r2SCAN+rVV10 run on a free-standing (010) film of 6 cation layers cut from polar orthorhombic (Pca21) HfO2, polar axis c, 2×1 cell, bare (remark: not checked against measurements) finished: tensile surface stress along the 10.08 Å in-plane lattice vector (compression negative) = -1.53 N/m, in-plane surface stress normal to the 10.08 Å lattice vector (positive = tensile) = 0.17 N/m, abs. shear surface stress (along the 10.08 Å cell axis) = 0.07 N/m